cobalt sulfate (CoSO$_4$) in P3$_1$21, no. 152 by r²SCAN+U -> Co 3d electron count per atom (filled states) 7.2, occupied Co 3d band center relative to the valence band maximum -2.42 eV, S 3p electron count per atom (filled states) 1.2, occupied S 3p band center relative to the valence band maximum -6.88 eV, O 2p electron count per atom (filled states) 4.9, occupied O 2p band center relative to the valence band maximum -3.63 eV
Ac$_2$O$_6$Rb$_3$Y in C2/m, no. 12 by r2SCAN -> Rb 4p electron count per atom (filled states) 5.9, occupied Rb 4p band center relative to the valence band maximum -10.23 eV, Y 4d electron count per atom (filled states) 1.2, occupied Y 4d band center relative to the valence band maximum -1.46 eV, Ac 6d electron count per atom (filled states) 1.2, occupied Ac 6d band center relative to the valence band maximum -1.56 eV
YSc2Ni2 in P4/mbm by r2SCAN -> Y 4d electron count per atom (filled states) 2.4, barycentre of the filled part of the Y 4d band referenced to the Fermi energy -1.74 eV, Sc 3d electron count per atom (filled states) 1.8, barycentre of the filled part of the Sc 3d band referenced to the Fermi energy -1.81 eV, Ni 3d electron count per atom (filled states) 8.9, barycentre of the filled part of the Ni 3d band referenced to the Fermi energy -1.99 eV
Bi$_3$InTe$_4$ in I4/mmm, no. 139 by r²SCAN+rVV10 -> In 5p electron count per atom (filled states) 1.5, Te 5s electron count per atom (filled states) 1.8, barycentre of the filled part of the Te 5s band referenced to the Fermi energy -11.69 eV, Te 5p electron count per atom (filled states) 4.2, barycentre of the filled part of the Te 5p band referenced to the Fermi energy -3.37 eV